Calculated properties

Crystal & System & Functional & Remark & Shortest bond length F-Hf [Å] & Longest bond length F-Hf [Å] \\
\hline
fluorinated m-HfO$_{2}$($\bar{1}$11) slab with 18.3 F atoms per nm² of surface & surface F atom (bonded to 2 Hf; 3.1 Å below the adsorbate-free surface's top heavy atom) beside intact adsorbed MgCp2, surface concentration Γ = 0.76 nm⁻² & r2SCAN+rVV10 & the surface is metastable, as it has a lower form; partly dissociated, with a bond stretched by over 18%; a bond of the surface opens & 2.05 & 2.07 \\